compound & space group & method & E$_{form}$ [eV/atom] \\
\hline
intermetallic RhIr$_2$ & I4/mmm, No. 139 & DFT-HSE06 & -0.02 \\